Computed values

- dissociative electron capture by Zr(GeH3)Cl3 in the gas phase giving ZrCl3 + GeH3⁻: ωB97M-V//ωB97X-D3(BJ) (remark: not checked against measurements) thermochemical threshold energy at 0 K 0.64 eV
- gas-phase dissociative electron attachment e⁻ + SiMe2(nBu) → SiMe(nBu)⁻ + CH3: ωB97M-V//ωB97X-D3(BJ) (remark: not checked against measurements) thermochemical threshold energy at 0 K 2.22 eV
- dissociative electron ionisation of an isolated RhBr molecule (products: Rh, Br⁺, 2 e⁻): PBE0-D3(BJ)//ωB97X-D3(BJ) (remark: not checked against measurements; includes a large, rough spin-orbit shift; a ground state's spin is unsure; an atom's spin-orbit lowering may be too small) thermochemical threshold energy at 0 K 14.84 eV
- formation of the MoO(NH2)2⁺/O⁻ ion pair in electron collisions with free MoO2(NH2)2 molecules: PBE0-D3(BJ)//ωB97X-D3(BJ) (remark: not checked against measurements) thermochemical threshold energy at 0 K 12.17 eV
- S–O bond scission on electron attachment to gas-phase SO giving S⁻ and neutral O: ωB97M-V//ωB97X-D3(BJ) (remark: not checked against measurements) thermochemical threshold energy at 0 K 3.27 eV
- the gas-phase dissociative ionization e⁻ + AsH(CF3) → AsH + CF3⁺ + 2 e⁻: B2GP-PLYP-D3(BJ)//ωB97X-D3(BJ) (remark: not checked against measurements) thermochemical threshold energy at 0 K 11.51 eV
- gas-phase dissociative ionization e⁻ + MoO2(OMe)2 → MoO2(OMe) + OCH3⁺ (rearranged) + 2 e⁻: r2SCAN-D4//ωB97X-D3(BJ) (remark: not checked against measurements) thermochemical threshold energy at 0 K 11.56 eV
- the gas-phase ion-pair formation e⁻ + Al(NEt2)2 → Al(NEt2)⁺ + NEt2⁻ + e⁻: B2GP-PLYP-D3(BJ)//ωB97X-D3(BJ) (remark: not checked against measurements) thermochemical threshold energy at 0 K 8.88 eV
- gas-phase dissociative electron attachment e⁻ + AsMe2 → AsMe⁻ + CH3: ωB97M-V//ωB97X-D3(BJ) (remark: not checked against measurements) thermochemical threshold energy at 0 K 1.84 eV
- gas-phase dissociative electron attachment e⁻ + Pd(hfac) → Pd⁻ + hfac, hfac: hexafluoroacetylacetonato: PBE0-D3(BJ)//ωB97X-D3(BJ) (remark: not checked against measurements) thermochemical threshold energy at 0 K 2.45 eV
- gas-phase electron-impact dissociative ionization e + ClCN → CCl⁺ + N + 2e, parent molecule: cyanogen chloride: r2SCAN-D4//ωB97X-D3(BJ) thermochemical threshold energy at 0 K 16.82 eV
- gas-phase EI fragmentation pathway SiF2ClBr + e⁻ → SiFClBr + F⁺ + 2e⁻: r2SCAN-D4//ωB97X-D3(BJ) (remark: not checked against measurements) thermochemical threshold energy at 0 K 24.04 eV
- gas-phase DEA process e⁻ + P(CF3) → P + CF3⁻: CCSD(T)//ωB97X-D3(BJ) (remark: not checked against measurements) thermochemical threshold energy at 0 K 0.78 eV
- formation of the ZrFCl2⁺/F⁻ ion pair in electron collisions with free ZrF2Cl2 molecules: r2SCAN-D4//ωB97X-D3(BJ) (remark: not checked against measurements) thermochemical threshold energy at 0 K 11.11 eV
- dissociative attachment process e + WClBr2 → Br + WClBr⁻ in the gas phase: PBE0-D3(BJ)//ωB97X-D3(BJ) (remark: not checked against measurements; a ground state's spin is unsure) thermochemical threshold energy at 0 K 1.88 eV
- the gas-phase dissociative ionization e⁻ + CClI → CI⁺ + Cl + 2 e⁻: ωB97M-V//ωB97X-D3(BJ) thermochemical threshold energy at 0 K 12.01 eV
- gas-phase dissociative ionization e⁻ + HfCp(NH2)3 → HfCp(NH2)2⁺ + NH2 + 2 e⁻: ωB97M-V//ωB97X-D3(BJ) (remark: not checked against measurements) thermochemical threshold energy at 0 K 9.89 eV
- gas-phase DEA channel Ta(OH)4 + e⁻ → Ta(OH)3⁻ + OH: PBE0-D3(BJ)//ωB97X-D3(BJ) (remark: not checked against measurements) thermochemical threshold energy at 0 K 4.43 eV
- the gas-phase dissociative ionization e⁻ + SF2Br → SFBr⁺ + F + 2 e⁻: PBE0-D3(BJ)//ωB97X-D3(BJ) (remark: not checked against measurements) thermochemical threshold energy at 0 K 11.56 eV
- the gas-phase dissociative electron attachment e⁻ + BMe2(AsH3) → BMe2⁻ + AsH3: r2SCAN-D4//ωB97X-D3(BJ) (remark: not checked against measurements; the neutral has a lower form) thermochemical threshold energy at 0 K 0.70 eV
- the gas-phase dissociative ionization e⁻ + GeHMe → GeH + CH3⁺ + 2 e⁻: CCSD(T)//ωB97X-D3(BJ) (remark: not checked against measurements) thermochemical threshold energy at 0 K 12.49 eV
- gas-phase dissociative ionization e⁻ + GeCl(NMe2) → GeCl + NMe2⁺ + 2 e⁻: CCSD(T)//ωB97X-D3(BJ) (remark: not checked against measurements; a ground state's spin is unsure; the ion is taken intact, though it has a lower isomer) thermochemical threshold energy at 0 K 12.36 eV
- gas-phase dissociative electron attachment e⁻ + HfCpMe → HfCp⁻ + CH3: ωB97M-V//ωB97X-D3(BJ) (remark: not checked against measurements; unsure, as CCSD(T) disagrees; spin-contaminated) thermochemical threshold energy at 0 K 2.91 eV
- reaction SiF2Br(g) + e⁻ → SiF2(g) + Br⁻(g): ωB97M-V//ωB97X-D3(BJ) (remark: not checked against measurements) thermochemical threshold energy at 0 K -1.54 eV
- gas-phase ion-pair formation e⁻ + SiHMe3 → SiMe3⁺ + H⁻ + e⁻: PBE0-D3(BJ)//ωB97X-D3(BJ) (remark: not checked against measurements) thermochemical threshold energy at 0 K 9.45 eV
- gas-phase DEA channel P(SiH3)2 + e⁻ → P(SiH3)⁻ + SiH3: r2SCAN-D4//ωB97X-D3(BJ) (remark: not checked against measurements) thermochemical threshold energy at 0 K 1.16 eV
- gas-phase electron-impact dissociative ionization e + ZrClBr3 → ZrClBr2⁺ + Br + 2e: r2SCAN-D4//ωB97X-D3(BJ) (remark: not checked against measurements) thermochemical threshold energy at 0 K 11.93 eV
- gas-phase dissociative electron attachment e⁻ + AlMe(NH3) → Al(NH3) + CH3⁻: PBE0-D3(BJ)//ωB97X-D3(BJ) (remark: not checked against measurements; a structure keeps a stray imaginary mode) thermochemical threshold energy at 0 K 2.90 eV
- the gas-phase ion-pair formation e⁻ + P(SiH3)3 → P(SiH3)2⁻ + SiH3⁺ + e⁻: CCSD(T)//ωB97X-D3(BJ) (remark: not checked against measurements) thermochemical threshold energy at 0 K 8.86 eV
- gas-phase dissociative ionization e⁻ + Ru(allyl)Br(CO)2 → RuBr(CO)2⁺ + allyl + 2 e⁻: ωB97M-V//ωB97X-D3(BJ) (remark: not checked against measurements) thermochemical threshold energy at 0 K 10.90 eV
- gas-phase dissociative electron attachment e⁻ + nHexNH2 → CH3CH2CH2CH2CH2 + CH2NH2⁻, parent molecule: hexylamine: PBE0-D3(BJ)//ωB97X-D3(BJ) (remark: not checked against measurements) thermochemical threshold energy at 0 K 4.02 eV
- the gas-phase dissociative electron attachment e⁻ + ZrF2(NMe2) → ZrF(NMe2)⁻ + F: PBE0-D3(BJ)//ωB97X-D3(BJ) (remark: not checked against measurements) thermochemical threshold energy at 0 K 6.28 eV